Within PBE0@PBE, trigonal WMoS2Te2 [P3m1] (ε_biax = -0.75% in the (0001) plane) is found to have a computed direct band gap of 2.572 eV.
orthorhombic Sn3HfO8 [Cmmm] (fixed Sn3GeO8 cell) was studied in SevenNet-0 (machine-learned potential) (remark: without LO-TO splitting), where its highest phonon wavenumber at q = 0 (without LO–TO splitting) equals 794 cm⁻¹.
monoclinic In2GaAl3N6 [Cm] (+1.2% strain applied along the [100] axis) was studied in DFT-PBEsol, where its unit-cell parameter a equals 12.15 angstrom, its b-axis length equals 3.237 angstrom, its lattice parameter c equals 7.703 angstrom, its D_calc equals 5.262 g/cm^3, its avg. NN distance rNN equals 1.943 angstrom and its minimum distance from N to its nearest neighbors equals 1.886 angstrom.
tetragonal Nb2RuCo [P4/mmm] was studied in DFT-PBEsol (remark: not the ground state), where its D_calc equals 9.720 g/cm^3, its avg. NN distance rNN equals 2.663 angstrom, its unit-cell parameter a equals 3.011 angstrom and its average of the 14 shortest interatomic distances from the Nb site equals 2.858 angstrom.